Computed values

A neutral native Ti interstitial in orthorhombic ordered Zr0.5Ti0.5O2 (No. 26) (cell size N_atoms = 24) was studied in DFT (r2SCAN), where its total magnetic moment per cell equals 2 Bohr magnetons and its largest single-site spin moment (m_max) equals 0.688 Bohr magnetons.
Sb substituting for Zn in Zn2SiO4 (I-42d) (1 in 8) was studied in DFT (PBE) (remark: doubtful: the moment doesn't fit the electron count, so bands are partly filled on this k-mesh), where its total magnetic moment per cell equals 0.833 Bohr magnetons and its largest single-site spin moment (m_max) equals 0.231 Bohr magnetons.
A neutral vacant Zr site (4-fold site) in tetragonal HfZr2TiO8 (No. 82) (cell size N_atoms = 24) was studied in DFT (PBEsol), where its total magnetic moment per cell equals 4 Bohr magnetons and its largest single-site spin moment (m_max) equals 0.411 Bohr magnetons.
Within DFT (r2SCAN), a neutral vacant Nb site in layered LiNbO2 (cell size N_atoms = 32) (remark: doubtful: the moment doesn't fit the electron count, so bands are partly filled on this k-mesh) is found to have a total magnetic moment per cell of 1.122 Bohr magnetons and a largest single-site spin moment (m_max) of 0.243 Bohr magnetons.
Sb incorporated on the Ge sublattice (site 1 of 3) in monoclinic ordered Si1.5Ge1.5N4 (No. 6) (on 1 of 6 sublattice sites) was studied in PBE+D3 (remark: doubtful), where its total magnetic moment per cell equals 0.930 Bohr magnetons.
A neutral vacant As site in B3 AlAs (cell size N_atoms = 32) was studied in DFT (PBEsol) (remark: doubtful), where its total magnetic moment per cell equals 0.335 Bohr magnetons and its largest single-site spin moment (m_max) equals 0.016 Bohr magnetons.
Within mBJ, As incorporated on the S sublattice (site 2 of 3) in hexagonal alpha-Al2S3 (on 1 of 18 sublattice sites) is found to have a total magnetic moment per cell of 1 Bohr magnetons and a largest single-site spin moment (m_max) of 0.366 Bohr magnetons.
Pb incorporated on the Ga sublattice (site 3 of 3) in rhombohedral Ga3Al4P7 (No. 160) (on 1 of 9 sublattice sites) was studied in DFT (PBE) (remark: doubtful), where its total magnetic moment per cell equals 0.013 Bohr magnetons and its largest single-site spin moment (m_max) equals 0.001 Bohr magnetons.
Mg incorporated on the Li sublattice in trigonal RbLi2H3 (No. 164) (on 1 of 8 sublattice sites) was studied in RPBE (remark: doubtful), where its total magnetic moment per cell equals 0.209 Bohr magnetons and its largest single-site spin moment (m_max) equals 0.011 Bohr magnetons.
Within HSE06+D3(BJ), Bi substituting for Se in InGaSeTe (P-6m2) (25% Bi) (remark: doubtful) is found to have a total magnetic moment per cell of 0.000 Bohr magnetons and a largest single-site spin moment (m_max) of 0.000 Bohr magnetons.
Within DFT (LDA), I substituting for Te in K2Te (Fm-3m) (1 in 8) (remark: doubtful) is found to have a total magnetic moment per cell of 0.001 Bohr magnetons and a largest single-site spin moment (m_max) of 0.000 Bohr magnetons.
In incorporated on the Si sublattice in β-Si3N4 (No. 176) (on 1 of 12 sublattice sites) was studied in DFT (r2SCAN) (remark: doubtful: the moment doesn't fit the electron count, so bands are partly filled on this k-mesh), where its total magnetic moment per cell equals 0.722 Bohr magnetons and its largest single-site spin moment (m_max) equals 0.166 Bohr magnetons.
Neutral P on the Cr site in monoclinic CrPS4 (No. 12) (cell size N_atoms = 36) was studied in r2SCAN+rVV10, where its total magnetic moment per cell equals 15 Bohr magnetons and its largest single-site spin moment (m_max) equals 2.726 Bohr magnetons.
A neutral native O interstitial in tetragonal LaScNb2O8 (No. 82) (cell size N_atoms = 24) was studied in DFT (r2SCAN), where its total magnetic moment per cell equals 2 Bohr magnetons and its largest single-site spin moment (m_max) equals 0.568 Bohr magnetons.
Ge incorporated on the N sublattice in w-InN (on 1 of 18 sublattice sites) was studied in TPSS (remark: doubtful), where its total magnetic moment per cell equals 0.208 Bohr magnetons and its largest single-site spin moment (m_max) equals 0.045 Bohr magnetons.
Within DFT (LDA), C substituting for N in AlBNP (P-6m2) (1 in 12) is found to have a total magnetic moment per cell of 1 Bohr magnetons and a largest single-site spin moment (m_max) of 0.465 Bohr magnetons.
Within r2SCAN+D3(BJ), N incorporated on the O sublattice (site 3 of 4) in monoclinic ordered Ge0.75Si0.25O2 (No. 10) (12.5% N-doped) is found to have a total magnetic moment per cell of 1 Bohr magnetons and a largest single-site spin moment (m_max) of 0.323 Bohr magnetons.
Cl incorporated on the S sublattice (site 3 of 4) in trigonal ordered In0.25Ga0.75S (No. 156) (on 1 of 16 sublattice sites) was studied in rev-vdW-DF2 (remark: doubtful: the moment doesn't fit the electron count, so bands are partly filled on this k-mesh), where its total magnetic moment per cell equals 0.556 Bohr magnetons and its largest single-site spin moment (m_max) equals 0.069 Bohr magnetons.
Br substituting for Se (next to 3 Ga) in In3GaTe2Se2 (P3m1) (1 in 8) was studied in DFT (LDA) (remark: doubtful), where its total magnetic moment per cell equals 0.000 Bohr magnetons and its largest single-site spin moment (m_max) equals 0.000 Bohr magnetons.
A neutral H interstitial defect in zinc-blende GaAs (No. 216) (cell size N_atoms = 32) was studied in DFT (PBEsol) (remark: doubtful), where its total magnetic moment per cell equals 0.184 Bohr magnetons and its largest single-site spin moment (m_max) equals 0.022 Bohr magnetons.
Within PBE+D4, As substituting for S (site 2 of 3) in Ga4SeS3 (P3m1) (1 in 12) (remark: doubtful) is found to have a total magnetic moment per cell of 0.192 Bohr magnetons and a largest single-site spin moment (m_max) of 0.079 Bohr magnetons.
A neutral vacant As site in trigonal In3P2As (No. 156) (cell size N_atoms = 24) was studied in DFT (LDA) (remark: doubtful), where its total magnetic moment per cell equals 0.003 Bohr magnetons and its largest single-site spin moment (m_max) equals 0.000 Bohr magnetons.
N incorporated on the C sublattice (4-fold site) in hexagonal HfC (No. 186) (on 1 of 16 sublattice sites) was studied in hybrid DFT (HSE06) (remark: doubtful), where its total magnetic moment per cell equals 0.500 Bohr magnetons and its largest single-site spin moment (m_max) equals 0.041 Bohr magnetons.
P incorporated on the O sublattice (next to 2 Zr) in orthorhombic Pb2ZrTiO6 (No. 25) (8.33% P-doped) was studied in DFT (PBE) (remark: doubtful), where its total magnetic moment per cell equals 0.957 Bohr magnetons.